Crystal  Symmetry  Case  Theory  Remark  Result
He–Sr pair (neutral atoms, isolated)  -  helium projectile, strontium target at rest, energies in the laboratory system, classical scattering by the repulsive branch of the lowest state identified  scalar-relativistic r2SCAN  not checked against measurements  −(1/N)(dE/dx)_n at E = 105 eV 14.9 eV Å²; −(1/N)(dE/dx)_n at E = 314 eV 21.2 eV Å²; −(1/N)(dE/dx)_n at E = 1046 eV 26.1 eV Å²; −(1/N)(dE/dx)_n at E = 3137 eV 26.9 eV Å²
alumina (Al2O3)  R-3c, No. 167  corundum-type, hydrostatic tensile loading  DFT (PBEsol)  past the first instability in r2SCAN  hydrostatic stress σh (tension positive) at 10% average linear strain 38.6 GPa; hydrostatic stress σh (tension positive) at 11% average linear strain 39.4 GPa; hydrostatic stress σh (tension positive) at 12% average linear strain 39.7 GPa; hydrostatic stress σh (tension positive) at 13% average linear strain 39.3 GPa; hydrostatic stress σh (tension positive) at 14% average linear strain 37.6 GPa
Pt3Tl2  P63/mmc  r2SCAN structure  PBEsol + Boltzmann transport with a constant mean free path  the same calculation in r2SCAN missed its lab check; the mean Hall coefficient's sign depends on the scattering that is assumed  ordinary Hall coefficient R0 at 295 K in a weak field parallel to a (negative for electron-like carriers) -34.3 ×10⁻¹⁰ m³/C; low-field ordinary Hall coefficient RH at 295 K for B ∥ c 48.1 ×10⁻¹⁰ m³/C; ordinary RH at 295 K (low-field limit, directional average, negative if electron-like) -6.80 ×10⁻¹⁰ m³/C
bare Pnma-NiSi(010) (shortest cell edge along b)  -  N atom (bonded to C and N, and to Si of the surface) of intact adsorbed benzotriazole, 0.89 nm⁻² coverage  RPBE ΔSCF on r2SCAN+rVV10 geometries  not checked against measurements; the thin slab distorts; the surface is metastable, as it has a lower form  core-level N 1s binding-energy shift (relative to N bonded to N and C in gaseous benzotriazole, after adding the adsorbate-free surface's work function) -1.37 eV
MeSH adsorbed on bare Mo(110)  -  coverage 0.89 per nm², reacted: split into CH3S (on Mo) and H (on Mo), 1 S-H bond opened  RPBE  the same calculation in r2SCAN+rVV10 missed its lab check; other products may be lower  reactive adsorption energy from the gas (negative if exothermic) -2.49 eV
vacant N site near the junction of Si2N2O with the (001) surface of Si  -  2.6 Å deep in amorphous Si2N2O measured from interface 2, site bonded to 3 Si atoms, Fermi level at the VBM of Si, N2 molecules as reservoir  r2SCAN meta-GGA  one site in one model; the defect moves or rebonds away from this site; a lower state of another sort isn't counted; not checked against measurements  formation energy (q = 0) 3.57 eV; formation energy (q = -1) 4.72 eV
Sn(NMe2)4 adsorbed on Si(100)-(2×1), with one OH and one H on each dimer, and every OH on the same side of the row  -  coverage 0.85 per nm², intact  r2SCAN+rVV10  not checked against measurements; at best metastable, as a reacted form is lower in r2SCAN+rVV10  adsorption energy, negative when adsorption is favourable -1.19 eV
cyclo[CCCCHCH]* → CCHCHCC* on Ru(10-15)  -  -  optB88-vdW//rev-vdW-DF2  not checked against measurements  ΔE of reaction with adsorbates at infinite separation -1.15 eV